First-principles data

Q: What does PBEsol on HSE06 geometries give for cobalt on the germanium site (Co_Ge) in argutite (germanium(IV) oxide) (charge -2, spin 3/2, about D2h symmetry, nucleus: Ge with 6 O at 1.81 to 1.96 Å, 3.4 Å from the atom with the most spin, mean of 4 alike)?
A: The quadrupole coupling eQVzz/h of ⁷³Ge is -11.6 MHz and the net spin on the atom (in its Voronoi cell) is 0.003 electrons.